Computed values

[PBEsol] PtNiSi2(100) slab (#31), 14.0-Å-thick slab: ⟨dNN⟩ = 2.315 Å, vertical distance between the film's topmost and bottommost nuclei = 12.21 Å, minimum nearest-neighbour distance = 2.215 Å
[PBEsol] hexagonal Li3Sb: density ρ = 3.049 g/cm³, ⟨dNN⟩ = 2.688 Å, lattice constant a = 4.654 Å, c-axis lattice parameter = 8.278 Å, mean bond length at the Li site for 9-fold coordination = 2.934 Å [observed: density 2.96 g/cm³ (hexagonal, calculated from crystal structure), a = 4.701, c = 8.309 Å (α, Na3As type, high-temperature modification)]
[PBEsol] MnNiTe2(10-10) slab (#164), 13.9-Å-thick slab: surface energy per unit area = 0.55 J/m²
[PBE+D3(BJ)] MgSnN2 (R3m), (11-20) surface, 5.1 Å film: IP = 4.84 eV
[PBEsol] TiN(11-20) slab (#187), 7.2-Å-thick slab: DOS near EF (about ±0.2 eV) = 0.619 states/eV per atom, DOS spin polarization near EF = -4.67 %
[PBE] CaLa (P4/mmm): density ρ = 3.777 g/cm³, ⟨dNN⟩ = 3.708 Å, mean bond length at the Ca site for 12-fold coordination = 3.823 Å, mean bond length at the La site for 12-fold coordination = 3.823 Å
[PBEsol] ilmenite-type LiNbO3 (#148), neutral Nb vacancy defect, 40-atom host supercell: M_tot per cell = 5 μB, highest spin moment of any atom = 0.758 μB
[MACE-MPA-0 (machine-learned potential)] TaRu3 (#221), neutral O interstitial defect, 32-atom supercell, Ta-rich conditions: defect formation enthalpy ΔHf = -0.76 eV
[PBEsol] Sc2YN3 (I4/mmm), (110) surface, 6.9 Å film (remark: doubtful: the gap is so narrow that the bands may be crossed or inverted): calculated band gap = 0.04 eV
[LDA] Ti2NbAl8 (Cm) (remark: doubtful: it includes the strain energy of another functional's geometry): E_mix (ref. Nb3Al8 and Ti3Al8, both C2/m) = -5.495 meV/atom
[HSE03] AuAlAsBr (#9), substitutional Ga on the Al site, sublattice concentration 1/8: calculated widest gap in the density of states around EF = 1.949 eV, calculated electronic gap between occupied and empty levels = 1.949 eV
[PBEsol] hexagonal MoP(11-20) slab, 6.4-Å-thick slab: surface energy per unit area = 2.65 J/m²
[PBE] In2Al3P2As3 (#160) (remark: doubtful: it includes the strain energy of another functional's geometry): formation energy per atom = -0.39 eV/atom
[LDA] InGaAlAs3 (#6): calculated widest gap in the density of states around EF = 0.233 eV, calculated electronic gap between occupied and empty levels = 0.233 eV
[LAK] Zr3Ti2Si3 (#193), neutral Si interstitial, 32-atom host supercell: DOS near EF (about ±0.4 eV) = 0.509 states/eV per atom
[PBE] W2CSi (#194), neutral Si vacancy defect, 32-atom host supercell: DOS near EF (about ±0.4 eV) = 0.472 states/eV per atom
[PBE] LaOH (#129), substitutional As on the O site, sublattice concentration 1/8: energy of substitution = 6.80 eV
[PBE] Sc2Ge2Sb2Te3Se5 (#6) (remark: doubtful): DOS near EF (about ±0.4 eV) = 0.123 states/eV per atom
[MACE-MPA-0 (machine-learned potential)] anatase-type ZrO2: Hill-averaged shear modulus GH = 29.21 GPa, VRH Young's modulus = 82.39 GPa, c11 = 265.8 GPa, c12 = 105.4 GPa, c13 = 114.7 GPa, c33 = 190.2 GPa [observed: ZrO2 (monoclinic, P21/c): shear modulus 96.5 GPa; ZrO2 (phase not stated): Young's modulus 200 GPa (ceramic, in tension)]
[PBE] HfOs (#166), substitutional Nb on the Hf site, +2% biaxial strain in the (111) plane, 1/16 doping: lattice constant a = 4.695 Å, c-axis lattice parameter = 5.538 Å, mean dopant-site bond length (CN = 8) = 2.809 Å, relative change in volume per atom = -0.260 %
[PBEsol] corundum-type Ga2O3(0001) slab, 6.7-Å-thick slab: IP = 7.21 eV
[PBEsol] TiCrP(10-10) slab (#189), 22.0-Å-thick slab (remark: doubtful): DOS near EF (about ±0.2 eV) = 0.639 states/eV per atom
[rev-vdW-DF2] NbMoSe4 (#187), neutral Se vacancy defect (next to 3 Mo), 24-atom host supercell: DOS near EF (about ±0.4 eV) = 0.520 states/eV per atom
[HSE06] Mg2SeS (P4/mmm) (remark: doubtful: it includes the strain energy of another functional's geometry): E_mix (ref. MgS and MgSe, both Fm-3m) = 22.24 meV/atom
[MACE-MPA-0 (machine-learned potential)] CoPt2Cu (#47), neutral Pt vacancy defect, supercell size: 32 atoms, reference: pure elements: defect formation enthalpy ΔHf = 1.75 eV
[PBE] α-LiAlO2(11-20) slab, 7.1-Å-thick slab: ⟨dNN⟩ = 1.876 Å, vertical distance between the film's topmost and bottommost nuclei = 5.652 Å, minimum nearest-neighbour distance = 1.771 Å
[MACE-MPA-0 (machine-learned potential)] Co9Pd5 (#156): formation energy per atom = 0.08 eV/atom
[PBEsol] ordered In0.5Ga0.5N (#8): formation energy per atom = -0.24 eV/atom
[LDA] TiTaC2(110) slab (#123), 8.8-Å-thick slab (remark: doubtful: it includes the strain energy of another functional's geometry): surface energy per unit area = 1.95 J/m²
[PBE] PdFe (R-3m), (11-20) surface, 5.4 Å film: magnetic moment = 1.66 Bohr magnetons per atom
[PBEsol] GeSiO4 (P321): average electron effective mass = 0.58 mₑ
[HSE06@PBE] zinc-blende Si0.5Ge0.5(110) slab (#216), hydrogen-terminated film, 15.9 Å thick: IP = 4.77 eV